DFT results

Compound & Symmetry & Case & experimental value & Functional & Magnetization M [μ_B/atom] \\
\hline
Co₂Ir₂NiCu₃ & P2 & 1 + 1 superlattice & - & LDA & 0.49 \\
CsVI₃ & P6₃/mmc & - & - & r²SCAN+rVV10 & 0.60 \\
MnNi₃Al₂Zn₂ & P4/mmm & 4 + 4 superlattice & - & WC & 0.29 \\
cobalt bromide & - & sheet, two layers, parallel, Br over a deeper Br & - & rev-vdW-DF2 & 1.00 \\
MnSnNP & P3m1 & - & - & PBE & 0.50 \\
AlVSe₂S₂ & P2/m & 2 + 2 superlattice & - & LDA & 0.01 \\
Fe₂CoAu & Pmmm & - & - & PBE & 1.76 \\
cobalt & Fm3̄m & - & saturation moment per atom 1.7 μB (close-packed cubic) & PBE & 1.66 \\